Simulation summary

PBEsol run on Li2TlGaS4 (space group I-4) finished: compression modulus = 41 GPa
r2SCAN run on As1 Ga3 In1 Sb3 (space group P3m1) finished: V/N = 29 A^3/atom